Calculated properties

[r²SCAN on r²SCAN+rVV10 geometries] 2H-WS2 (P63/mmc) with I on 6.25% of the S sites (2.3×10²¹ cm⁻³), bulk layered crystal, periodic array of neutral dopants, at the undoped r2SCAN+rVV10 lattice, no spin-orbit coupling (remark: the same calculation in HSE06 missed its lab check): optical effective mass of the undoped host in the rigid-band approximation at the same electron concentration = 0.644 m0, bare plasma frequency ωp of the pristine host under rigid-band n-type doping to the same carrier density = 2.22 eV
[LAK on r²SCAN+rVV10 geometries] Mo-site-doped 2H-MoTe2 (P63/mmc) with an atomic ratio Ta/(Mo + Ta) of 4.17% (5.4×10²⁰ cm⁻³), layered bulk, neutral dopants in a periodic supercell, undoped r2SCAN+rVV10 lattice parameters, without SOC (remark: the same calculation in HSE06 missed its lab check): rigid-band optical mass of the undoped host at the same hole density = 1.18 m0, unscreened plasmon energy of the undoped host at matched hole density in the rigid-band approximation (RBA) = 0.794 eV
[TASK on r²SCAN geometries] AlSb (space group F-43m) doped with Zn to 1.1×10²¹ cm⁻³ (6.25% substitution of Al), ordered doping with neutral centers, lattice parameters constrained to undoped r2SCAN+rVV10 values, excluding spin-orbit coupling (remark: the same calculation in HSE06 missed its lab check): rigid-band optical mass of the undoped host at the same hole density = 0.435 m0, unscreened plasmon energy of the undoped host at matched hole density in the rigid-band approximation (RBA) = 1.84 eV
[TASK on r²SCAN geometries] GaAlAs2 (P-4m2) with Zn on 6.25% of the Ga sites (6.8×10²⁰ cm⁻³), ordered alloy, periodic array of neutral dopants, at the undoped r2SCAN lattice, no spin-orbit coupling (remark: the same calculation in HSE06 missed its lab check): rigid-band optical mass of the undoped host at the same hole density = 0.479 m0, unscreened plasmon energy of the undoped host at matched hole density in the rigid-band approximation (RBA) = 1.40 eV